DFT (r2SCAN) gives a neutral Te vacancy (4-fold site) in BaMo6Te8 [R-3] (supercell of 30 atoms) (remark: doubtful: the average over energy may be far from the value at the Fermi level itself, and can even change the other way) a density of states within about 0.4 eV of the Fermi level of 0.339 states/eV per atom. MACE-MPA-0 (machine-learned potential) predicts that a (0001) slab of Fe2Ga3 [P-3m1] (19.5 Å slab) has a surface energy of 1.3 J/m².